compound  space group  method  calculated bandgap [eV]
CuTaS2  P63mc  HSE06  0.26